Calculated properties

compound & symmetry & case & method & remark & result \\
\hline
rubidium cesium mercury arsenide RbCsHg2As2 & P-3m1, no. 164 & - & HSE06 & - & calculated bandgap energy 0.0 eV \\
intermetallic BaCaAg2Bi2 & C2/m, no. 12 & - & r²SCAN & - & DOS within ~0.4 eV of EF 0.074 states/eV per atom \\
intermetallic Zr5TaAu2 & P-4m2, no. 115 & - & HSE06 & - & atomic volume 20 Å^3/atom \\
Ga3PBi2 & P3m1, no. 156 & - & r²SCAN & - & ΔHf -0.1 eV per atom \\
intermetallic TaPt2 & Immm, no. 71 & +3.6% shear strain between [100] and [010] & TM & - & calculated bandgap energy 0.0 eV \\
L12 TiPt3 & - & +1% uniaxial strain along [111] & PBEsol & without LO-TO splitting & highest Γ-point phonon frequency 179 cm-1 \\
Rb2Ca2SbBi & P4mm, no. 99 & - & SCAN & - & ΔHf -0.9 eV per atom \\
bismuth aluminum oxide BiAlO3 & Cm, no. 8 & - & r²SCAN & - & atomic volume 12 Å^3/atom \\
YLiSTe & R-3m, no. 166 & - & r²SCAN & - & a-axis lattice constant 4.515 Å; unit cell dimension c 34.14 Å; crystallographic density Dx 4.224 g cm⁻³; average nearest-neighbor distance ⟨dNN⟩ 2.737 Å \\
strontium platinum magnesium silicide SrPtMg2Si & I4mm, no. 107 & - & r²SCAN & - & crystallographic density Dx 5.390 g cm⁻³; average nearest-neighbor distance ⟨dNN⟩ 2.707 Å; a-axis lattice constant 4.455 Å; unit cell dimension c 11.16 Å; ⟨d⟩ from the Mg site to its 8 NNs 2.947 Å \\
Zr2InN MAX phase & - & +1.5% uniaxial strain along [0001], other dimensions held & r²SCAN & without LO-TO splitting & highest Γ-point phonon frequency 498 cm-1 \\
Ti3RuCu4 & P4/mmm & - & LDA (VWN) & - & net spin moment 0.0 μB per atom \\